SnAs, Al substituting for As in a sheet, 1 in 18; PBEsol; calculated widest gap in the density of states around E<sub>F</sub> 0.808 eV; calculated energy gap between occupied and unoccupied states 0.808 eV
intermetallic Co<sub>6</sub>NiCu<sub>3</sub> (P3m1); r²SCAN; formation enthalpy 0.06 eV/atom
intermetallic BaScAu (P4/nmm), Hf replacing Sc, 1 in 8; r2SCAN+SOC; density of states N(E) averaged over approximately E<sub>F</sub> ± 0.4 eV 1.155 states/eV per atom
intermetallic AgSnBi (I4mm), (1 0 0) face, 8.4 Å film; PBEsol; surface energy per unit area 0.56 J/m^2
double perovskite Sr<sub>2</sub>AlNbO<sub>6</sub>, Na replacing Al, 1 in 4; HSE06; substitution energy 9.70 eV
A15 Cr<sub>3</sub>Si; LDA; density of states N(E) averaged over approximately E<sub>F</sub> ± 0.4 eV 0.697 states/eV per atom
ordered SnTe<sub>0.25</sub>S<sub>1.75</sub>, isolated sheet; r2SCAN+D3(BJ) (remark: doubtful); CBM depth below vacuum 5.42 eV
intermetallic TiMo<sub>3</sub> (P2<sub>1</sub>/m); r²SCAN; density of states N(E) averaged over approximately E<sub>F</sub> ± 0.2 eV 0.621 states/eV per atom
pyrite-type SiN<sub>2</sub>, Cd replacing Si, 1 in 16; LDA (remark: doubtful: it includes the strain energy of another functional's geometry); substitution energy 8.41 eV
ordered Sn<sub>0.5</sub>Si<sub>0.5</sub>O<sub>2</sub> (Cmmm), (0 1 0) face, 12.9 Å film; r²SCAN; surface energy per unit area 1.42 J/m^2
LaBiIn2O6 (Pmn21); MACE-MPA-0 (machine-learned potential); atomic volume 14.3 Å³ per atom
SrY<sub>4</sub>Se<sub>5</sub> (strontium yttrium selenide) (R-3m), Lu replacing Y (site 2 of 2), 6.25% Lu; r2SCAN+rVV10; density of states N(E) averaged over approximately E<sub>F</sub> ± 0.4 eV 0.398 states/eV per atom
ZnAl<sub>2</sub>O<sub>4</sub> spinel, Zr replacing Zn, 1 in 8; r²SCAN; lattice parameter a 8.138 angstrom; mean dopant–neighbour distance over the 4 closest atoms 2.099 angstrom; change in average atomic volume 2.201 %
V3Cr2 (I4/mmm), (001) surface, 7.3 Å film; SevenNet-0 (machine-learned potential); surface energy per unit area 3.01 J/m^2
ordered Ta<sub>2</sub>Ge<sub>0.5</sub>Si<sub>0.5</sub> (P4/mcc), (1 0 1) face, 7.9 Å film; PET-OMat-S (machine-learned potential); surface energy per unit area 2.28 J/m^2
Rb2NaRhCl6 (P-3m1); HSE06; formation enthalpy -1.60 eV/atom
Ba<sub>2</sub>Au<sub>5</sub>Sb<sub>3</sub> (barium gold antimonide) (P-4m2); HSE06 (remark: doubtful: it includes the strain energy of another functional's geometry); formation enthalpy -0.47 eV/atom
intermetallic Ti<sub>2</sub>CrAg (P4/mmm), (1 1 0) face, 8.5 Å film; r²SCAN; surface energy per unit area 2.02 J/m^2
intermetallic InBi (P4/nmm), P replacing Bi, 12.5% P; LDA; density of states N(E) averaged over approximately E<sub>F</sub> ± 0.4 eV 0.334 states/eV per atom
PdPS (P2<sub>1</sub>3); PET-OMat-S (machine-learned potential); Voigt–Reuss–Hill shear modulus 38.90 GPa; VRH Young's modulus 103.5 GPa; second-order elastic constant C<sub>11</sub> 154.8 GPa; second-order elastic constant C<sub>12</sub> 75.29 GPa; second-order elastic constant C<sub>44</sub> 38.33 GPa; isotropic Poisson ratio (VRH) 0.331
intermetallic Pt<sub>7</sub>Sn<sub>3</sub> (C2/m), (1 0 0) face, 15.2 Å film; r²SCAN; workfunction 4.49 eV
MnCoGe (Pnma); PBEsol; calculated VBM–CBM gap 0.00 eV
La<sub>2</sub>PdCu<sub>3</sub>Ge<sub>4</sub> (lanthanum palladium copper germanide) (P-4m2); HISS; density of states N(E) averaged over approximately E<sub>F</sub> ± 0.4 eV 0.323 states/eV per atom
intermetallic Ca<sub>4</sub>Cu<sub>3</sub>Al (Pmm2); HLE17; density of states N(E) averaged over approximately E<sub>F</sub> ± 0.4 eV 0.710 states/eV per atom